Computed values

We ran rev-vdW-DF2//r²SCAN+rVV10 on the removal of one surface atom as Al(g) on bare Al(111) (0.83 nm² cell) (remark: not checked against measurements; an upper bound) and found that its ΔE_rem (minimum over sites found, any ligands supplied by the surface) is 3.83 eV.
We ran RPBE//r²SCAN+rVV10 on the removal of one surface atom as SiHCl2(g) on Si(110):H with one H on every top-layer Si atom, after uptake of 2.4 HCl per nm² (1.25 nm² cell) (remark: not checked against measurements; a rebuilt layer, which a real surface needn't reach; an upper bound) and found that its ΔE_rem (minimum over sites found, any ligands supplied by the surface) is 2.68 eV.
We ran rev-vdW-DF2//r²SCAN+rVV10 on the removal of one surface atom as CuI2(g) on I-adsorbed Cu(111) (θ = 4.6 I/nm², initially adsorbate-free surface) (0.66 nm² cell) (remark: not checked against measurements; an upper bound) and found that its ΔE_rem (minimum over sites found, any ligands supplied by the surface) is 4.74 eV.
We ran RPBE//r²SCAN+rVV10 on the removal of one surface atom as GeH(g) on initially bare Si0.5Ge0.5(100), with buckled dimers (p(2×2)), after adsorbing 4.9 HCl per nm² (1.23 nm² cell) (remark: not checked against measurements; a rebuilt layer, which a real surface needn't reach; an upper bound; one random arrangement of the alloy) and found that its ΔE_rem (minimum over sites found, any ligands supplied by the surface) is 4.19 eV.